Computed values

Q: What does RPBE ΔSCF on r2SCAN+rVV10 geometries give for a surface Mo atom (bonded to H and 10 Mo, and to Si of the adsorbate; level with the adsorbate-free surface's top heavy atom; one of 2 alike) beside reacted SiH2(NHtBu)2 (split into C8H21N2Si (on Mo) and H (on Mo)) on bare Mo(110) (coverage 0.65 per nm²) (remark: its lab check passed, but had no case like this; other products may be lower)?
A: The core-level Mo 3d5/2 binding energy (from the Fermi level, calibrated to one measured line) is 227.53 eV and the core-level Mo 3d5/2 binding-energy shift (relative to the substrate's own line) is -0.37 eV.